Calculated properties

According to HSE06, B2 MgO (at 8 GPa) has a me* of 0.32 mₑ. At the r2SCAN+D3(BJ) level, Sn2HfS4Se2 in #12 shows a me* of 0.91 mₑ. At the HSE06 level, MgCd5S6 in #21 shows a me* of 0.19 mₑ. According to r2SCAN, Al2GeS in I-42d (at 4 GPa) has a me* of 0.30 mₑ. At the HSE06 level, NaLaIn2I6 in #146 (-1.5% uniaxial strain along [0001]) (remark: doubtful: two programs disagree under PBEsol) shows a me* of 1.57 mₑ. At the PBEsol level, Mg2ZnGeO4 in #12 shows a me* of 0.74 mₑ. At the r2SCAN level, ZnInSnN3 in Cc shows a me* of 0.04 mₑ. According to PBEsol, LiNb13O33 in C2/m has a me* of 0.82 mₑ.